First-principles data

NbAu (#67) by PBEsol (remark: without LO-TO splitting) -> highest-frequency Γ mode without LO–TO splitting 240 1/cm
ordered GaAs0.5Sb0.5 (#8), -1.5% [100] uniaxial strain by r2SCAN (remark: without LO-TO splitting) -> highest-frequency Γ mode without LO–TO splitting 262 1/cm
Zn2SnPbSb4 (#82), at 3 gigapascals by PET-OMat-S (machine-learned potential) (remark: without LO-TO splitting) -> highest-frequency Γ mode without LO–TO splitting 212 1/cm
CsRb2ReO4 (#82), biaxially strained by +0.8% in the (001) plane by r2SCAN (remark: without LO-TO splitting) -> highest-frequency Γ mode without LO–TO splitting 853 1/cm
distrontium germanide (Sr2Ge) (#225) by r2SCAN (remark: without LO-TO splitting) -> highest-frequency Γ mode without LO–TO splitting 125 1/cm
BaRhAu2 (R-3m) by MACE-MPA-0 (machine-learned potential) (remark: without LO-TO splitting) -> highest-frequency Γ mode without LO–TO splitting 170 1/cm
MgSnP2O8 (#12) by PET-OMAD-S (machine-learned potential) (remark: without LO-TO splitting) -> highest-frequency Γ mode without LO–TO splitting 1205 1/cm
K2TlInCl8 (#82) by PBEsol (remark: without LO-TO splitting) -> highest-frequency Γ mode without LO–TO splitting 309 1/cm
CsBrF2 (#58), at 4 gigapascals by r2SCAN+D4 (remark: without LO-TO splitting) -> highest-frequency Γ mode without LO–TO splitting 452 1/cm
HfMo5Ge2 (#115) by PBEsol (remark: without LO-TO splitting) -> highest-frequency Γ mode without LO–TO splitting 309 1/cm
CaCd2Zn2Te5 (R3m), +1.5% uniaxial strain along [0001] by PET-MAD-S 1.6 (machine-learned potential) (remark: without LO-TO splitting) -> highest-frequency Γ mode without LO–TO splitting 232 1/cm
ZrSn2S3Se3 (#156) by rVV10 (remark: without LO-TO splitting) -> highest-frequency Γ mode without LO–TO splitting 306 1/cm